Simulation summary

tetragonal URuSb2 [P4/nmm, No. 129]
functional: DFT-r2SCAN
average DOS within approximately ±0.2 eV of the Fermi level: 0.659 states/eV per atom
spin polarization around the Fermi energy: 34.81 %
largest on-site spin moment: 2.301 μ_B

monoclinic Ta2Ir3Co3 [Pm, No. 6]
functional: MVS
remark: doubtful: the cells may be in different spin or electronic states, so their differences needn't come from the stated change
average DOS within approximately ±0.2 eV of the Fermi level: 0.653 states/eV per atom

tetragonal Pt4Cd3Al [I4/mmm, No. 139]
functional: DFT-PBEsol
average DOS within approximately ±0.2 eV of the Fermi level: 0.248 states/eV per atom
G_Hill: 62.22 GPa
modulus of elasticity (Hill average): 167.1 GPa
elastic stiffness c11: 234.9 GPa
elastic stiffness c12: 146.4 GPa
elastic stiffness c13: 146.3 GPa

NbAlF3 [Pm-3m]
functional: rev-vdW-DF2
average DOS within approximately ±0.2 eV of the Fermi level: 1.279 states/eV per atom

orthorhombic Pd5AuBi4 [Immm, No. 71]
functional: BEEF-vdW
average DOS within approximately ±0.2 eV of the Fermi level: 0.485 states/eV per atom

orthorhombic Hf4TiTa [Amm2, No. 38]
functional: DFT-r2SCAN
average DOS within approximately ±0.2 eV of the Fermi level: 1.580 states/eV per atom

orthorhombic HfTa2C [Cmmm, No. 65]
functional: rSCAN
average DOS within approximately ±0.2 eV of the Fermi level: 0.486 states/eV per atom
average v_F: 4.568 10⁵ m/s

hexagonal Co3N [P6_322, No. 182], moments aligned ferromagnetically
functional: LAK
average DOS within approximately ±0.2 eV of the Fermi level: 0.859 states/eV per atom
spin polarization around the Fermi energy: -23.03 %
largest on-site spin moment: 1.917 μ_B